First-principles data

crystal, case, functional, isotropic part of the nitrogen-14 hyperfine tensor [MHz], ¹⁴N anisotropic hyperfine constant b (A∥ = a + 2b) [MHz], ¹⁴N nuclear quadrupole coupling constant [MHz], Voronoi spin population of the atom [electrons]
hexagonal GaN, "Nᵢ-Hᵢ, charge +1, spin 1/2, about C1 symmetry, nucleus: N with 1 N at 1.34 Å and 2 Ga at 1.91 to 1.92 Å, part of the defect and with the most spin", DD-PBE0 on HSE06 geometries, 25.8, 33.8, -3.58, 0.634